{"compound": "amorphous multicomponent oxide with In, Ga and Zn cations in a mole ratio of 1:2:1", "system": "H atom (neighbours Ga at 1.58 Å (which has 3 O); nearest O at 2.49 and 2.67 Å) at an O vacancy holding one H (charge -1; as H on metal; the missing O was bonded to 1 In and 2 Ga; nearest metals Ga at 1.9 Å, In at 2.5 Å, Ga at 2.7 Å, In at 3.0 Å and In at 3.6 Å)", "method": "r2SCAN meta-GGA", "remark": "such values missed their lab check, which had only other elements; a learned potential made the glass; metals trap two of the electrons, and in HSE06 such forms are almost never as stable as charge +1; includes a lasting rearrangement of the glass", "²H QCC (C_Q) [MHz]": 0.068, "EFG tensor asymmetry": 0.03}
{"compound": "gaseous BCl(OEt)⁻", "system": "in loosely held pieces, anion of: chloro(ethoxo)boron", "method": "ωB97M-V//ωB97X-D3(BJ)", "ground-state 2S + 1 value": 1}
{"compound": "4H-SiC", "system": "S replacing Si (S_Si), on the quasi-cubic site of Si, net spin 0 μB at charge +2 and 1 μB at charge +1", "method": "HISS", "remark": "the same atoms are lower as another defect; from an extrapolated curve; such values missed their lab check", "reorganisation energy λ for q = +1, starting at the q = +2 equilibrium geometry [eV]": 1.23, "S (q = +1, from the q = +2 geometry)": 24}
{"compound": "hydrogen-covered silicon (001)-2×1 surface with its in-plane lattice parameter changed by +1.5%", "system": "reaction H* + H* → H2(g) (recombinative desorption; both atoms leave one Si atom) with both atoms from the first of two neighbouring top atoms that aren't dimerised (SiH-H and SiH-H), 2.44 nm² cell", "method": "HSE06-D3(BJ)//r²SCAN+rVV10", "remark": "r2SCAN+rVV10 missed its lab check on barriers; includes a rearrangement after desorption", "overall barrier height, largest energy difference between any state and a later, higher one, counting desorption [eV]": 1.99}
{"compound": "gaseous B(SH)2", "system": "name: bis(sulfanyl)boron", "method": "ωB97M-V without VV10//ωB97X-D3(BJ)", "remark": "not checked against measurements", "α_iso (static, electronic) [Å^3]": 9.05}
{"compound": "rutile (110) TiO2/SiO2 SL", "system": "1 and 1 cation planes in turn, stress-free, space group Pmm2", "method": "DD-PBE0 on r²SCAN+rVV10 geometries", "remark": "not checked against measurements", "calculated bandgap energy [eV]": 3.07}
{"compound": "wurtzite GaN with Mg on 8.33% of the cation sites and Si on 8.33% of the cation sites", "system": "(0001) film at 0% biaxial strain, one quasi-random Ga40Mg4Si4N48 cell, single domain", "method": "r2SCAN meta-GGA", "remark": "not checked against measurements", "elastic modulus C11 [GPa]": 350, "elastic modulus C12 [GPa]": 128, "elastic modulus C13 [GPa]": 95, "elastic modulus C33 [GPa]": 376, "elastic modulus C44 [GPa]": 95}
{"compound": "α-quartz SiO2(10-10) with 7.6 vicinal silanols per nm²", "system": "etch step (*O)3Si(OH) + HF(g) + HF(g) → (*O)3SiF + HF(g) + H2O(g) (HF replacing OH, with a second HF as the proton's relay), 1.31 nm² cell", "method": "transition-state theory on HSE06-D3(BJ)//r²SCAN+rVV10", "remark": "r2SCAN+rVV10 missed its lab check on barriers; the products lie above the transition state", "log10 of the rate constant in s⁻¹ for passage from the adsorbed state through the TS at 25 °C": -7.4, "log10 of the rate constant in s⁻¹ for passage from the adsorbed state through the TS at 250 °C": 0.9, "log10 of the rate constant in s⁻¹ for passage from the adsorbed state through the TS at 600 °C": 5.3}
{"compound": "ZrO2 in the tetragonal P42/nmc structure with Y replacing 6.25% of the cations, charge-balanced by vacancies on 1.56% of the O sites", "system": "clamped to the polar phase's (111) plane at -1% biaxial strain, in its own lowest orientation, one quasi-random Zr30Y2O63 cell", "method": "DFT-LDA", "remark": "not checked against measurements", "shortest edge length of the pseudo-cubic unit cell [angstrom]": 5.031, "intermediate-length cell edge in the pseudocubic setting [angstrom]": 5.043, "longest pseudocubic axis [angstrom]": 5.106}
{"compound": "bare NiSi(010), in the setting Pnma, whose b is the shortest axis", "system": "F atom (bonded to Si of the surface) of reacted WF6 (split into F5W (on Si) and F (on Si)), coverage 0.89 per nm²", "method": "r²SCAN ΔSCF on r²SCAN+rVV10 geometries", "remark": "not checked against measurements; the thin slab distorts; the surface is metastable, as it has a lower form; other products may be lower", "ΔE_B(F 1s) relative to W-bonded F in WF6 gas with the surface's pre-adsorption work function added [eV]": -3.69, "F 1s initial-state shift vs. W-bound F in WF6(g), adsorbate-free surface work function added [eV]": -1.66, "final-state effect on the F 1s core-electron binding energy shift from F bonded to W in gaseous WF6, with energy scales aligned by adding the adsorbate-free surface's work function [eV]": -2.03}
{"compound": "the gas-phase reaction In(CF3)3 → In(CF3)2 + CF3", "method": "a collision-limit estimate on PBE0-D3(BJ)", "remark": "not checked against measurements", "common logarithm of an upper bound on the high-pressure-limit rate constant in s⁻¹ at 200 °C": -5.8, "common logarithm of an upper bound on the high-pressure-limit rate constant in s⁻¹ at 300 °C": -1.5, "common logarithm of an upper bound on the high-pressure-limit rate constant in s⁻¹ at 400 °C": 1.5}
{"compound": "α-MoSi2", "method": "PBEsol + Boltzmann transport with electron-phonon scattering", "remark": "the same calculation in r2SCAN missed its lab check", "ρ_a(295 K), phonon-limited [μΩ cm]": 17.6, "phonon-limited electrical resistivity along c at 295 K [μΩ cm]": 12.2, "295 K lattice-scattering resistivity ρ_ph (harmonic mean over the three principal axes) [μΩ cm]": 15.3, "λ_mfp at 295 K, from ρλ/ρ_e-ph [nm]": 33.4}
{"compound": "CHCHO* → HCO* + CH* on Ir(211)", "method": "r²SCAN+rVV10//rev-vdW-DF2", "remark": "the same calculation in rev-vdW-DF2 missed its lab check", "activation barrier relative to the adsorbed reactant [eV]": 1.02}
{"compound": "slab model of the monoclinic Hf0.5Zr0.5O2 (001) surface (P21/c, free-standing, 8 cation layers)", "system": "Hf and Zr in alternate planes, with 2 H2O taken up on each face per 27 Å² cell", "method": "r²SCAN+rVV10", "remark": "not checked against measurements; sensitive to the arrangement of H", "average bond length in cation layer 7 from the surface with the higher vacuum level [angstrom]": 2.132, "average bond length in cation layer 8 from the surface with the higher vacuum level [angstrom]": 2.139}
{"compound": "w-AlN:Er with Er at 25% of cation sites", "system": "stress-free, one quasi-random Al36Er12N48 cell, lowest unconstrained path found for polarization reversal in 48 formula units", "method": "HSE06 on r²SCAN+rVV10 geometries", "remark": "4f levels left out", "calculated bandgap energy (at the transition state) [eV]": 3.81}
{"compound": "TiSi", "space_group": "#62", "system": "Ni replacing Ti (Ni_Ti)", "method": "DFT (PBEsol)", "remark": "not checked against measurements", "relative formation energy of Ni (most stable site = 0) under extreme Ti-rich conditions, at which a native defect forms at no energy cost [eV]": 4.21, "relative formation energy of Ni (most stable site = 0) under extreme Si-rich conditions, at which a native defect forms at no energy cost [eV]": 0.00, "formation energy relative to the most stable Ni site, at the midpoint of the chemical potential range [eV]": 0.88}